Calculated properties

## monoclinic Ga2O3, Ga-site Mo, Ga tetrahedral site, +1 charge state, spin state with 2 unpaired electrons
r²SCAN results
nearest-neighbor Mo–O distance: 1.86 Å
spring constant for stretching between molybdenum and the closest oxygen atom: 19.2 eV/Å²
distance between Mo and its 2nd closest neighboring O atom: 1.92 Å
radial Mo–O force constant kr (2nd closest neighbouring O atom): 15.4 eV/Å²
interatomic distance r(Mo–O) to the 3rd through 4th closest O atoms: 1.93 Å
Mo–O stretching force constant for the 3rd to 4th nearest O atoms: 14.3 eV/Å²